When C20H20N2O8Zn [P-1] is calculated with r2SCAN+rVV10, the bulk modulus is 23 GPa.